Computed values

tetragonal Fe2TiSr3O9 [P4/mmm, #123], +1.6% uniaxial strain along [110] | PBEsol+SOC | magnetization M: 0.5 μ_B/atom
FeTlO3 [R-3] | HSE06 | magnetization M: 0.0 μ_B/atom
hexagonal Zn2Pu [P6/mmm, #191] | rev-vdW-DF2 | magnetization M: 1.8 μ_B/atom
cubic FeRuBa2O6 [Fm-3m, #225], -0.75% uniaxial strain along [111] | PBEsol | magnetization M: 0.7 μ_B/atom
V3As2 [P4/m] | PBEsol | magnetization M: 0.1 μ_B/atom
tetragonal PtCo3Fe3Mn [P4mm, #99] | r²SCAN (remark: not the ground state) | magnetization M: 2.2 μ_B/atom
cubic CoRu2Si [F-43m, #216], on the lattice of Fe2CoSi | SCAN | magnetization M: 0.6 μ_B/atom
tetragonal GaMnGe [P4/nmm, #129], +2.4% biaxial strain in the (001) plane | rSCAN | magnetization M: 1.0 μ_B/atom [measured: unstrained GaMnGe (Cu2Sb type, P4/nmm): saturation moment per atom = 0.553 μB]
Na3Mn2BiO6 [C2], +0.75% biaxial strain in the (001) plane | HSE06 | magnetization M: 0.0 μ_B/atom
tetragonal Co3Fe [P4/mmm, #123], on the lattice of FeRu3 | r²SCAN | magnetization M: 1.4 μ_B/atom
orthorhombic vanadium monoselenide (VSe) [Cmcm, #63] | LDA | magnetization M: 0.0 μ_B/atom
orthorhombic Ir3Pd3PtFe [Pmm2, #25], spins up-up-down | PBEsol | magnetization M: 0.1 μ_B/atom
tetragonal UGeTe [I4/mmm, #139] | LDA | magnetization M: 0.5 μ_B/atom
TiCo6Si5 [Cmmm], at 6 GPa | HSE06 | magnetization M: 0.5 μ_B/atom
triclinic MnMg2TeO6 [P1, #1], spins 120° spiral | optB86b-vdW+U | magnetization M: 0.0 μ_B/atom
orthorhombic Au3Ni4Co [Cmmm, #65] | LDA | magnetization M: 0.5 μ_B/atom